At the HISS level, a near-interface oxygen interstitial in a-HfO2/ML-MoS2 (0.1 Å into the monolayer MoS2 from interface 1, bonded to 1 S at charge 0, bonded to 1 H + 1 Hf at charge -2) (remark: one site in one model; the defect moves or rebonds away from this site; the same calculation in HSE06 missed its lab check) shows a 0/-2 transition energy above the valence-band top of single-layer MoS2 of 1.71 eV.
According to r2SCAN+rVV10, an O dangling bond (backed by one Si) near the interface of amorphous SiO2 on monolayer MoS2 (0.7 Å into the amorphous SiO2 from interface 2) (remark: one site in one model; a metastable level in HSE06; includes a wider rearrangement of the stack; the defect moves or rebonds away from this site; the same calculation in HSE06 missed its lab check) has a +1/0 transition energy above the valence-band top of single-layer MoS2 of 0.75 eV and a 0/-1 transition energy above the valence-band top of single-layer MoS2 of 0.36 eV.
According to HISS, an S vacancy with added H near the interface of amorphous Al2O3 on monolayer MoS2 (1.5 Å into the monolayer MoS2 from interface 1) (remark: one site in one model; the passivant doesn't stay bonded at the defect; its depth differs with its charge; the same calculation in HSE06 missed its lab check) has a +1/0 transition energy above the valence-band top of single-layer MoS2 of 0.94 eV.